Simulation summary

bixbyite In2O3, Rh_{In}, In(S6) site, q = 0 by r2SCAN + T-matrix and Boltzmann transport (remark: this method missed its lab check) => defect density threshold for 10% suppression of κ_ph at T = 300 K 3.6e+20 cm⁻³
initially bare Si0.5Ge0.5(100), with buckled dimers (p(2×2)), after adsorbing 1.6 HF per nm², removal of one surface atom as SiF(g), 1.23 nm² surface cell by RPBE//r2SCAN+rVV10 (remark: not checked against measurements; an upper bound; one random arrangement of the alloy) => energy required for removal at the least strongly held site found, any ligands being taken from the surface 3.79 eV
gas-phase dissociative ionization e⁻ + TaCl5(SMe2) → TaCl4(SMe2) + Cl⁺ + 2 e⁻ by PBE0-D3(BJ)//ωB97X-D3(BJ) (remark: not checked against measurements) => thermochemical reaction threshold ΔE(0 K) 16.58 eV
gaseous 1,5-cyclooctadiene (cod), C atom (bonded to 2 H and 2 C; one of 4 alike), isolated molecule by HSE06 ΔSCF on r2SCAN+rVV10 geometries => C 1s BE (vs. E_vac, one-point calibration to experiment) 290.50 eV, carbon 1s core-electron binding energy shift (ΔCEBE) from C bonded to 4 H in gaseous CH4 -0.34 eV
gas-phase dissociative electron attachment e⁻ + NbO(OMe)3 → NbO(OMe)2⁻ + OCH3 by B2GP-PLYP-D3(BJ)//ωB97X-D3(BJ) (remark: not checked against measurements) => thermochemical reaction threshold ΔE(0 K) 3.87 eV
SiH3Cl on α-cristobalite SiO2(101) with 4.9 single silanols per nm², adsorbed without dissociation, 0.61/nm² by r2SCAN+rVV10 => slab deformation energy 0.08 eV, deformation energy of the adsorbate 0.02 eV, interaction energy between the deformed adsorbate and the deformed surface -0.48 eV, E_ads,nl (nonlocal dispersion part of the adsorption energy) -0.16 eV, ΔZPVE upon adsorption 0.04 eV, highest harmonic vibrational frequency of the adsorbate 2299 1/cm
Al(CH3CH(CH2)CH3)2(CH3CH(CH3)O) adsorbed on Al-terminated γ-TiAl(110) by rev-vdW-DF2 (remark: this method missed its lab check on binding energies; some starts fell apart, so it may be short-lived) => ΔG of adsorption at 200 °C and a pressure of 10 Pa, harmonic adsorbate model -0.49 eV, ΔG of adsorption at 300 °C and a pressure of 10 Pa, harmonic adsorbate model -0.17 eV, ΔG of adsorption at 400 °C and a pressure of 10 Pa, harmonic adsorbate model 0.15 eV
Mn at the Σ3 (112)[1-10] CTB in BCC Mo, GB solute coverage = 1.37 atoms nm⁻² by PBEsol (remark: the same calculation in r2SCAN missed its lab check) => solute segregation energy from its most stable site in bulk Mo to the most favourable segregation site (negative for exothermic segregation) -0.14 eV
a single Ni adatom on Si(100)-(2×1), with one H on each dimer atom, including any reaction with the surface by rev-vdW-DF2 (remark: the same calculation in r2SCAN+rVV10 missed its lab check; an atom lies within the surface; it reacts with the surface, and a lower structure may well be missing; the program warned about an electronic state) => E_bind vs. free atom (> 0 if bound) 4.23 eV
the gas-phase dissociative ionization e⁻ + ReO2(OH) → ReO2⁺ + OH + 2 e⁻ by ωB97M-V//ωB97X-D3(BJ) (remark: not checked against measurements; a ground state's spin is unsure) => thermochemical reaction threshold ΔE(0 K) 14.59 eV
a-In–Ga–Zn–O with cation ratio In:Ga:Zn = 1:1:2, Zn atom (neighbours O at 1.90, 1.99, 2.02 and 2.31 Å; nearest metal Zn at 2.87 Å; 2.35 Å from the defect) at interstitial H (charge 0; as H on metal; nearest metals Zn at 1.7 Å, In at 2.2 Å, Zn at 2.4 Å, Zn at 2.6 Å and Zn at 3.2 Å) by LAK on r2SCAN geometries (remark: a learned potential made the glass; the structure isn't a minimum in HSE06; this form is never the stable one in HSE06) => s-like net spin within the atom's PAW radius -0.002 electrons, α minus β p-electron population in the atom's PAW sphere -0.002 electrons, d contribution to the atomic spin moment inside the PAW sphere 0.005 electrons
non-crystalline InGaZnO4, O atom (neighbours Ga at 1.85 Å (which has 4 O), In at 2.08 Å (3 O), In at 2.26 Å (6 O); 3.91 Å from the defect) at an O vacancy holding one H (charge -1; as H on metal; the missing O was bonded to 1 In and 3 Zn; nearest metals Zn at 1.7 Å, Zn at 1.9 Å, Zn at 2.6 Å, In at 3.1 Å and Ga at 3.3 Å) by HSE06 on r2SCAN geometries (remark: such values missed their lab check; a learned potential made the glass; metals trap two of the electrons, and in HSE06 such forms are almost never as stable as charge +1) => oxygen-17 quadrupolar coupling C_Q -3.24 MHz, quadrupole asymmetry parameter η 0.77
bare Cu(111), tetrakis(ethylmethylamido)hafnium adsorbed on a full inhibitor layer of acetylacetone (enol) (bound by Hacac → C5H7O2* + ½ H2; 2.7 per nm²), 1.48 nm² cell by r2SCAN+rVV10 (remark: not checked against measurements; the inhibitors move aside, over an unknown barrier) => E_ads of the molecule (negative = bound) -1.17 eV
bare Co(0001), ordered monolayer of the carboxylic acid C5H10O2 (R-COOH → RCOO* + ½ H2, R = butyl) by r2SCAN+rVV10 on rev-vdW-DF2 geometries (remark: this kind of calculation missed its lab check) => energetically most favorable coverage on a per-molecule basis (out of 3.81, 4.76 and 5.44) 4.76 molecules/nm²
bond-breaking step RuO4* → RuO3* + oxygen adatom on ruthenium (0001) with a preadsorbed CO density of 7.9 nm⁻², surface cell area 1.02 nm² by RPBE//rev-vdW-DF2 (remark: the clean surface's value is doubtful; the top lies below the separated reactants or products) => coverage-induced shift of the transition-state energy from its clean-surface value, both relative to the gas phase 2.21 eV
Ir(C2H4)(acac) adsorbed on Ir(211), acac: acetylacetonate by rev-vdW-DF2 => length of the Ir–O bond in the adsorbed state 2.22 Å